DFT results

## titanium diboride (#191), yttrium diffusing by the vacancy mechanism, at a Ti lattice site with a paired Ti vacancy, rich limits bounded by the pure elements or by spontaneously forming vacancies, no competing compounds included
optB86b-vdW on r2SCAN geometries results
remark: the same calculation in r2SCAN missed its lab check; may not be converged with the cell's size; diffusion in real samples may be far faster
activation energy of diffusion with equilibrium vacancies, Ti-rich: 11.13 eV
activation energy of diffusion with equilibrium vacancies, B-rich: 7.84 eV

## tungsten (#223), gallium diffusing by the vacancy mechanism, substitutional on the W site, paired with V_W
PBEsol on r2SCAN geometries results
remark: the same calculation in r2SCAN missed its lab check on differences between solutes
Q with thermal equilibrium vacancies: 6.35 eV
extrinsic diffusion activation energy (fixed vacancy concentration): 2.60 eV

## titanium disilicide (#63), silicon vacancy diffusion, self-diffusion, a < c < b setting, each rich limit at the elemental reference or where the vacancy formation energy reaches zero, other phases ignored
r2SCAN meta-GGA results
remark: this method missed its lab check; diffusion in real samples may be far faster
activation energy of diffusion with equilibrium vacancies, Ti-rich: 0.95 eV
activation energy of diffusion with equilibrium vacancies, Si-rich: 1.65 eV

## rhodium silicide (#62), aluminum diffusing by the vacancy mechanism, Si-site species + V_Si pair, cell setting b < a < c, chemical-potential range cut off by elemental precipitation or spontaneous vacancies, stability against other compounds not imposed
optB86b-vdW on r2SCAN geometries results
remark: the same calculation in r2SCAN missed its lab check; diffusion in real samples may be far faster
activation energy of diffusion with equilibrium vacancies, Rh-rich: 2.31 eV
activation energy of diffusion with equilibrium vacancies, Si-rich: 3.88 eV

## dititanium nitride (#136), antimony diffusing by the vacancy mechanism, at a Ti lattice site with a paired Ti vacancy, rich limits bounded by the pure elements or by spontaneously forming vacancies, no competing compounds included
r2SCAN meta-GGA results
remark: this method missed its lab check; may not be converged with the cell's size; diffusion in real samples may be far faster
activation energy of diffusion with equilibrium vacancies, Ti-rich: 4.20 eV
activation energy of diffusion with equilibrium vacancies, N-rich: 2.00 eV

## OsAl (#221), scandium diffusing by the vacancy mechanism, solute Sc substituted for Os plus an Os vacancy as the starting pair, whose minimum-energy configuration has Sc on the Al site, rich conditions bounded by the pure elements or by vacancies forming spontaneously, ignoring competing phases
RPBE on r2SCAN geometries results
remark: the same calculation in r2SCAN missed its lab check; an upper bound; diffusion in real samples may be far faster
activation energy of diffusion with equilibrium vacancies, Os-rich: 3.78 eV
activation energy of diffusion with equilibrium vacancies, Al-rich: 3.06 eV

## elemental silver (#225), osmium diffusing by the vacancy mechanism, substitutional on the Ag site, paired with V_Ag
r2SCAN meta-GGA results
remark: this method missed its lab check on differences between solutes
Q with thermal equilibrium vacancies: 2.15 eV
extrinsic diffusion activation energy (fixed vacancy concentration): 1.31 eV

## hafnium monocarbide (#225), rhodium diffusing by the vacancy mechanism, at a C lattice site with a paired C vacancy, rich limits bounded by the pure elements or by spontaneously forming vacancies, no competing compounds included
RPBE on r2SCAN geometries results
remark: the same calculation in r2SCAN missed its lab check; diffusion in real samples may be far faster
activation energy of diffusion with equilibrium vacancies, Hf-rich: 2.65 eV
activation energy of diffusion with equilibrium vacancies, C-rich: 3.77 eV

## niobium disilicide (#180), tungsten diffusing by the vacancy mechanism, at a Nb lattice site with a paired Nb vacancy, rich limits bounded by the pure elements or by spontaneously forming vacancies, no competing compounds included
optB86b-vdW on r2SCAN geometries results
remark: the same calculation in r2SCAN missed its lab check; diffusion in real samples may be far faster
activation energy of diffusion with equilibrium vacancies, Nb-rich: 8.64 eV
activation energy of diffusion with equilibrium vacancies, Si-rich: 7.04 eV

## hafnium mononitride (#225), scandium diffusing by the vacancy mechanism, at a Hf lattice site with a paired Hf vacancy, rich limits bounded by the pure elements or by spontaneously forming vacancies, no competing compounds included
r2SCAN meta-GGA results
remark: this method missed its lab check; diffusion in real samples may be far faster
activation energy of diffusion with equilibrium vacancies, Hf-rich: 5.60 eV
activation energy of diffusion with equilibrium vacancies, N-rich: 4.71 eV

## Nb4N3 (I4/mmm), Li migration by the vacancy mechanism, on Nb's site, paired with a vacancy of Nb, rich limits set by the pure elements or spontaneous vacancies, ignoring other compounds
RPBE on r2SCAN geometries results
remark: the same calculation in r2SCAN missed its lab check; diffusion in real samples may be far faster
activation energy of diffusion with equilibrium vacancies, Nb-rich: 4.68 eV
activation energy of diffusion with equilibrium vacancies, N-rich: 3.31 eV

## ditantalum nitride (#162), platinum diffusing by the vacancy mechanism, at a Ta lattice site with a paired Ta vacancy, rich limits bounded by the pure elements or by spontaneously forming vacancies, no competing compounds included
RPBE on r2SCAN geometries results
remark: the same calculation in r2SCAN missed its lab check; diffusion in real samples may be far faster
activation energy of diffusion with equilibrium vacancies, Ta-rich: 5.20 eV
activation energy of diffusion with equilibrium vacancies, N-rich: 4.03 eV

## vanadium aluminum carbide (#194), hafnium diffusing by the vacancy mechanism, substitutional on the Al site, paired with V_Al
RPBE on r2SCAN geometries results
remark: the same calculation in r2SCAN missed its lab check; diffusion in real samples may be far faster
Q with thermal equilibrium vacancies (relative to bulk Al): 3.51 eV

## RuTi (#221), lithium diffusing by the vacancy mechanism, at a Ru lattice site with a paired Ru vacancy, rich limits bounded by the pure elements or by spontaneously forming vacancies, no competing compounds included
optB86b-vdW on r2SCAN geometries results
remark: the same calculation in r2SCAN missed its lab check; an upper bound; diffusion in real samples may be far faster
activation energy of diffusion with equilibrium vacancies, Ru-rich: 6.66 eV
activation energy of diffusion with equilibrium vacancies, Ti-rich: 5.14 eV

## IrSi (Pnma), K migration by the vacancy mechanism, on Si's site, paired with a vacancy of Si, axes b < a < c, rich limits set by the pure elements or spontaneous vacancies, ignoring other compounds
PBEsol on r2SCAN geometries results
remark: the same calculation in r2SCAN missed its lab check; the whole cell distorts, so it may depend on the cell's size; may not be converged with the cell's size; an upper bound; diffusion in real samples may be far faster
activation energy of diffusion with equilibrium vacancies, Ir-rich: 2.56 eV
activation energy of diffusion with equilibrium vacancies, Si-rich: 4.01 eV

## NbAl3 (I4/mmm), Mg migration by the vacancy mechanism, on Al's site, paired with a vacancy of Al, rich limits set by the pure elements or spontaneous vacancies, ignoring other compounds
RPBE on r2SCAN geometries results
remark: the same calculation in r2SCAN missed its lab check; diffusion in real samples may be far faster
activation energy of diffusion with equilibrium vacancies, Nb-rich: 2.52 eV
activation energy of diffusion with equilibrium vacancies, Al-rich: 3.08 eV

## cobalt disilicide (#225), palladium diffusing by the vacancy mechanism, solute Pd substituted for Si plus an Si vacancy as the starting pair, whose minimum-energy configuration has Pd on the Co site, rich conditions bounded by the pure elements or by vacancies forming spontaneously, ignoring competing phases
RPBE on r2SCAN geometries results
remark: the same calculation in r2SCAN missed its lab check; a structure wasn't relaxed in its final electronic state; an upper bound; diffusion in real samples may be far faster
activation energy of diffusion with equilibrium vacancies, Co-rich: 2.20 eV
activation energy of diffusion with equilibrium vacancies, Si-rich: 2.82 eV

## Ta2AlC (#194), indium diffusing by the vacancy mechanism, substitutional on the Al site, paired with V_Al
r2SCAN meta-GGA results
remark: this method missed its lab check; diffusion in real samples may be far faster
Q with thermal equilibrium vacancies (relative to bulk Al): 3.48 eV

## titanium silicocarbide (#194), potassium diffusing by the vacancy mechanism, substitutional on the Si site, paired with V_Si
RPBE on r2SCAN geometries results
remark: the same calculation in r2SCAN missed its lab check; diffusion in real samples may be far faster
Q with thermal equilibrium vacancies (relative to bulk Si): 2.83 eV

## RuSi (Pm-3m), Au migration by the vacancy mechanism, on Ru's site, paired with a vacancy of Ru, rich limits set by the pure elements or spontaneous vacancies, ignoring other compounds
PBEsol on r2SCAN geometries results
remark: the same calculation in r2SCAN missed its lab check; may not be converged with the cell's size; an upper bound; diffusion in real samples may be far faster
activation energy of diffusion with equilibrium vacancies, Ru-rich: 4.91 eV
activation energy of diffusion with equilibrium vacancies, Si-rich: 3.99 eV

## AuAl2 (Fm-3m), Zr migration by the vacancy mechanism, on Al's site, paired with a vacancy of Al, rich limits set by the pure elements or spontaneous vacancies, ignoring other compounds
PBEsol on r2SCAN geometries results
remark: the same calculation in r2SCAN missed its lab check; diffusion in real samples may be far faster
activation energy of diffusion with equilibrium vacancies, Au-rich: 1.90 eV
activation energy of diffusion with equilibrium vacancies, Al-rich: 2.58 eV

## V2N (P-31m), Na migration by the vacancy mechanism, on V's site, paired with a vacancy of V, rich limits set by the pure elements or spontaneous vacancies, ignoring other compounds
optB86b-vdW on r2SCAN geometries results
remark: the same calculation in r2SCAN missed its lab check; diffusion in real samples may be far faster
activation energy of diffusion with equilibrium vacancies, V-rich: 5.18 eV
activation energy of diffusion with equilibrium vacancies, N-rich: 3.53 eV

## ruthenium aluminide (#221), vanadium diffusing by the vacancy mechanism, solute V substituted for Ru plus an Ru vacancy as the starting pair, whose minimum-energy configuration has V on the Al site, rich conditions bounded by the pure elements or by vacancies forming spontaneously, ignoring competing phases
RPBE on r2SCAN geometries results
remark: the same calculation in r2SCAN missed its lab check; an upper bound; diffusion in real samples may be far faster
activation energy of diffusion with equilibrium vacancies, Ru-rich: 3.13 eV
activation energy of diffusion with equilibrium vacancies, Al-rich: 1.86 eV

## Ni2Al3 (#164), germanium diffusing by the vacancy mechanism, at an Al lattice site with a paired Al vacancy, rich limits bounded by the pure elements or by spontaneously forming vacancies, no competing compounds included
RPBE on r2SCAN geometries results
remark: the same calculation in r2SCAN missed its lab check; an upper bound; diffusion in real samples may be far faster
activation energy of diffusion with equilibrium vacancies, Ni-rich: 2.40 eV
activation energy of diffusion with equilibrium vacancies, Al-rich: 3.39 eV